Compound & Symmetry & System & Theory & Result \\
\hline
magnesium heptaboride(010) surface & Imma & 2 Mg termination above B and, on the other side, B termination above B and 3 B & r²SCAN & γ$_{avg}$ 2.02 J/m²; filled surface-state position with respect to the VB maximum 0.25 eV; E$_{CBM}$ − E$_{SS}$ (lowest unoccupied surface state) 0.39 eV; mean surface stress (f$_{xx}$ + f$_{yy}$)/2 (tension positive) 0.7 N/m \\
(11-1) Ag2TeSeS2 surface & Cc, no. 9 & 0.5 Ag (out of AgSe) termination above S and, on the other side, Ag0.5Se (out of AgSe) termination above Ag & r²SCAN+rVV10 & γ$_{avg}$ 0.42 J/m²; mean surface stress (f$_{xx}$ + f$_{yy}$)/2 (tension positive) 0.0 N/m \\
BaPdSn$_{3}$(101) surface & I4mm & half a layer of Ba termination above Sn and Pd and, on the other side, half a layer of Ba termination above Sn and Sn & r²SCAN & γ$_{avg}$ 0.71 J/m²; mean surface stress (f$_{xx}$ + f$_{yy}$)/2 (tension positive) 1.1 N/m \\
post-perovskite calcium stannate(001) surface & - & O termination above Sn and, on the other side, CaO termination above O & r²SCAN & γ$_{avg}$ 1.42 J/m²; filled surface-state position with respect to the VB maximum 0.50 eV; E$_{CBM}$ − E$_{SS}$ (lowest unoccupied surface state) 0.13 eV; mean surface stress (f$_{xx}$ + f$_{yy}$)/2 (tension positive) -0.5 N/m \\
Hg$_{2}$Ge$_{2}$As$_{3}$P(001) surface & C2 & half a layer of As termination above Hg & r²SCAN+rVV10 & γ$_{avg}$ 0.66 J/m²; mean surface stress (f$_{xx}$ + f$_{yy}$)/2 (tension positive) 1.7 N/m \\
MgRh3 & Imm2 & (101) surface, ending in MgRh over 2 Rh and, on the other side, ending in 2 Rh over MgRh & r²SCAN & γ$_{avg}$ 1.92 J/m²; mean surface stress (f$_{xx}$ + f$_{yy}$)/2 (tension positive) 1.4 N/m \\
Sr$_{2}$CuZnO$_{2}$Se$_{2}$(0001) surface & P3m1 & Sr termination above O and, on the other side, Se termination above Zn & r²SCAN & γ$_{avg}$ 0.81 J/m²; mean surface stress (f$_{xx}$ + f$_{yy}$)/2 (tension positive) -0.2 N/m \\
SrLaPd$_{4}$In$_{2}$(10$\bar{1}$0) surface & P$\bar{6}$m2 & half a layer of In termination above SrPd$_{2}$ and, on the other side, half a layer of In termination above LaPd$_{2}$ & r²SCAN & γ$_{avg}$ 1.09 J/m²; mean surface stress (f$_{xx}$ + f$_{yy}$)/2 (tension positive) 0.9 N/m \\
AgCuGeSe$_{3}$(110) surface & Cc & half a layer of Cu termination above Se & r²SCAN & γ$_{avg}$ 0.31 J/m²; mean surface stress (f$_{xx}$ + f$_{yy}$)/2 (tension positive) 0.0 N/m \\
MgNi$_{3}$C(110) surface & Pm$\bar{3}$m & 2 Ni termination above MgNiC and, on the other side, MgNiC termination above 2 Ni & r²SCAN & γ$_{avg}$ 2.19 J/m²; mean surface stress (f$_{xx}$ + f$_{yy}$)/2 (tension positive) 2.8 N/m \\
Pd$_{5}$AuGe(001) surface & P4/mmm & PdAu termination above 2 Pd and, on the other side, 2 Pd termination above Ge & r²SCAN & γ$_{avg}$ 1.43 J/m²; mean surface stress (f$_{xx}$ + f$_{yy}$)/2 (tension positive) 1.9 N/m \\
CdGeAsP(110) surface & I2$_{1}$2$_{1}$2$_{1}$ & P termination above CdGe and, on the other side, As termination above CdGe & r²SCAN & γ$_{avg}$ 0.64 J/m²; mean surface stress (f$_{xx}$ + f$_{yy}$)/2 (tension positive) 0.8 N/m \\
MgCd$_{3}$O$_{4}$(110) surface & P$\bar{4}$3m & MgCdO$_{2}$ termination above O and, on the other side, O termination above 2 Cd & r²SCAN & γ$_{avg}$ 1.04 J/m²; filled surface-state position with respect to the VB maximum 0.26 eV; mean surface stress (f$_{xx}$ + f$_{yy}$)/2 (tension positive) -0.7 N/m \\
SrMg$_{9}$Al$_{2}$(101) surface & I4$_{1}$/amd & 2 Mg termination above Al and, on the other side, Sr termination above 2 Mg & r²SCAN & γ$_{avg}$ 0.72 J/m²; mean surface stress (f$_{xx}$ + f$_{yy}$)/2 (tension positive) 1.1 N/m \\
L12 FePd$_{3}$(110) surface & - & FePd termination above 2 Pd and, on the other side, 2 Pd termination above FePd & r²SCAN & γ$_{avg}$ 1.86 J/m²; mean surface stress (f$_{xx}$ + f$_{yy}$)/2 (tension positive) 1.3 N/m \\
CdAlBiTe(10$\bar{1}$1) surface & R3m & Te termination above Al and, on the other side, Cd termination above Bi & r²SCAN+rVV10 & γ$_{avg}$ 0.63 J/m²; mean surface stress (f$_{xx}$ + f$_{yy}$)/2 (tension positive) 0.3 N/m \\